{"compound": "LaNi2Al5", "space_group": "Immm, #71", "method": "r2SCAN meta-GGA", "computed bandgap [eV]": 0.00}
{"compound": "Rb2Zr3OF12", "space_group": "R-3m, #166", "method": "r2SCAN meta-GGA", "computed bandgap [eV]": 6.23}
{"compound": "CaZnCl4", "space_group": "I41/a", "method": "r2SCAN meta-GGA", "computed bandgap [eV]": 5.16}
{"compound": "In2VCl5", "space_group": "Imm2", "method": "HSE06 hybrid DFT", "computed bandgap [eV]": 2.04}